{"formula": "(0 1 0) orthorhombic Co-Pd compound CoPd surface", "sg": "#63", "case": "Pd termination above Co", "xc": "DFT-r2SCAN", "mean of the two principal surface stresses (tension positive) [N/m]": 0.4}
{"formula": "PtZn2Ga", "sg": "P63/mmc", "case": "(0001) surface, ending in Zn over PtGa", "xc": "DFT-r2SCAN", "mean of the two principal surface stresses (tension positive) [N/m]": 1.1}
{"formula": "tetragonal LaCo₂Ge₂ (lanthanum cobalt germanide)", "sg": "#139", "case": "(1 0 3)-oriented surface, Co termination above Ge", "xc": "DFT-r2SCAN", "mean of the two principal surface stresses (tension positive) [N/m]": 0.2}
{"formula": "(101̄1) rhombohedral Ca-Au compound Ca₃Au₄ surface", "sg": "#148", "case": "half a plane of Au termination above Ca, Au and Au", "xc": "DFT-r2SCAN", "mean of the two principal surface stresses (tension positive) [N/m]": 1.4}
{"formula": "triclinic Sc₂V₂O₇ (scandium vanadium oxide)", "sg": "#2", "case": "(0 1 0)-oriented surface, O termination above O, Sc, V, O and O", "xc": "r2SCAN+U", "mean of the two principal surface stresses (tension positive) [N/m]": 0.4}
{"formula": "tetragonal Ta₃Si₂ (tantalum silicide)", "sg": "#127", "case": "(1 0 0)-oriented surface, half a plane of Ta termination above Si", "xc": "DFT-r2SCAN", "mean of the two principal surface stresses (tension positive) [N/m]": 2.7}
{"formula": "orthorhombic LaSi (lanthanum silicide)", "sg": "#63", "case": "(0 2 1)-oriented surface, La termination above Si", "xc": "DFT-r2SCAN", "mean of the two principal surface stresses (tension positive) [N/m]": 1.8}
{"formula": "(1 3 0) orthorhombic Lu-Ni-Sn compound LuNiSn₄ surface", "sg": "#65", "case": "half a plane of Sn termination above Sn and Sn", "xc": "DFT-r2SCAN", "mean of the two principal surface stresses (tension positive) [N/m]": 1.9}
{"formula": "orthorhombic YNiSi₃ (yttrium nickel silicide)", "sg": "#65", "case": "(1 3 1)-oriented surface, NiSi₃ termination above 2 Y", "xc": "DFT-r2SCAN", "mean of the two principal surface stresses (tension positive) [N/m]": -0.4}
{"formula": "monoclinic SrTiO₃ (strontium titanium oxide)", "sg": "#11", "case": "(1 1 1̄)-oriented surface, O termination above 2 O", "xc": "DFT-r2SCAN", "mean of the two principal surface stresses (tension positive) [N/m]": 0.9}
{"formula": "(1 0 0) orthorhombic Ta-Nb-W-Mo compound Ta₂NbW₃Mo₆ surface", "sg": "#71", "case": "Ta₂NbW₃Mo₆ termination above Ta₂NbW₃Mo₆", "xc": "DFT-r2SCAN", "mean of the two principal surface stresses (tension positive) [N/m]": 3.9}
{"formula": "TlNO3-III", "sg": "Pnma", "case": "(011) surface, ending in O over N and O", "xc": "DFT-r2SCAN", "mean of the two principal surface stresses (tension positive) [N/m]": 0.1}
{"formula": "(0001) trigonal Y₃P₂Se surface", "sg": "#164", "case": "half a plane of Se termination above Y", "xc": "DFT-r2SCAN", "mean of the two principal surface stresses (tension positive) [N/m]": -0.2}
{"formula": "monoclinic Li₂O₂ (lithium oxide)", "sg": "#12", "case": "(0 0 1)-oriented surface, Li termination above O", "xc": "DFT-r2SCAN", "mean of the two principal surface stresses (tension positive) [N/m]": 1.0}
{"formula": "(0001) trigonal Mn-Ni-Al compound MnNi₃Al₂ surface", "sg": "#164", "case": "half a plane of Ni termination above Al", "xc": "DFT-r2SCAN", "mean of the two principal surface stresses (tension positive) [N/m]": 1.4}
{"formula": "D019 Ti3Ga", "sg": "P63/mmc", "case": "(0001) surface, ending in Ti3Ga over Ti3Ga", "xc": "DFT-r2SCAN", "mean of the two principal surface stresses (tension positive) [N/m]": 1.4}
{"formula": "orthorhombic Cr₂B₃ (chromium boride)", "sg": "#63", "case": "(1 3 1)-oriented surface, B termination above CrB₂", "xc": "DFT-r2SCAN", "mean of the two principal surface stresses (tension positive) [N/m]": 4.5}
{"formula": "Sr6ScRu2O12", "sg": "C2/m", "case": "(001) surface, ending in O over 2 O", "xc": "DFT-r2SCAN", "mean of the two principal surface stresses (tension positive) [N/m]": 1.3}
{"formula": "hexagonal BaPtSb (barium platinum antimonide)", "sg": "#187", "case": "(0001)-oriented surface, half a plane of Ba termination above PtSb", "xc": "r2SCAN+rVV10", "mean of the two principal surface stresses (tension positive) [N/m]": 0.2}
{"formula": "tetragonal MgPt₅Ge (magnesium platinum germanide)", "sg": "#123", "case": "(1 1 2)-oriented surface, 2 Pt termination above MgPtGe", "xc": "DFT-r2SCAN", "mean of the two principal surface stresses (tension positive) [N/m]": 2.4}
{"formula": "orthorhombic LaScC (lanthanum scandium carbide)", "sg": "#59", "case": "(0 1 3)-oriented surface, La termination above Sc and C", "xc": "r2SCAN+rVV10", "mean of the two principal surface stresses (tension positive) [N/m]": 0.3}
{"formula": "(011̄2) rhombohedral CaCN₂ surface", "sg": "#166", "case": "N termination above CaC", "xc": "DFT-r2SCAN", "mean of the two principal surface stresses (tension positive) [N/m]": -0.3}
{"formula": "(1 0 0) orthorhombic Sr₁₀Al₄Si₆O surface", "sg": "#71", "case": "Sr₁₀Al₄Si₆O termination above Sr₁₀Al₄Si₆O", "xc": "DFT-r2SCAN", "mean of the two principal surface stresses (tension positive) [N/m]": 0.4}
{"formula": "(1 0 1) MoSi2-type Zr₂Pd surface", "case": "half a plane of Pd termination above Zr", "xc": "DFT-r2SCAN", "mean of the two principal surface stresses (tension positive) [N/m]": 1.4}
{"formula": "(101̄1) L11 PtCu surface", "sg": "#166", "case": "half a plane of Pt termination above Cu", "xc": "DFT-r2SCAN", "mean of the two principal surface stresses (tension positive) [N/m]": 2.0}
{"formula": "(1 0 1) MnP-type FeP surface", "case": "P termination above P and 2 Fe", "xc": "DFT-r2SCAN", "mean of the two principal surface stresses (tension positive) [N/m]": 1.2}
{"formula": "NbWB3", "sg": "Cmcm", "case": "(131) surface, ending in B over B and W", "xc": "DFT-r2SCAN", "mean of the two principal surface stresses (tension positive) [N/m]": 5.0}
{"formula": "Li4Ba3Bi4", "sg": "Immm", "case": "(011) surface, ending in LiBa over Bi", "xc": "r2SCAN+rVV10", "mean of the two principal surface stresses (tension positive) [N/m]": 0.5}
{"formula": "tetragonal CeOs₄B₄ (cerium osmium boride)", "sg": "#86", "case": "(1 1 0)-oriented surface, half a plane of Ce termination above B", "xc": "DFT-r2SCAN", "mean of the two principal surface stresses (tension positive) [N/m]": 1.1}
{"formula": "Pt", "sg": "Fm-3m", "case": "(111) surface, ending in Pt over Pt", "xc": "DFT-r2SCAN", "mean of the two principal surface stresses (tension positive) [N/m]": 5.6}
{"formula": "triclinic Ba₅In₅O₁₂ (barium indium oxide)", "sg": "#2", "case": "(0 1 1)-oriented surface, half a plane of In termination above BaO₂, In and O", "xc": "DFT-r2SCAN", "mean of the two principal surface stresses (tension positive) [N/m]": 0.6}
{"formula": "CsNbB2O6", "sg": "Pmn21", "case": "(110) surface, ending in B over 2 O", "xc": "DFT-r2SCAN", "mean of the two principal surface stresses (tension positive) [N/m]": -0.7}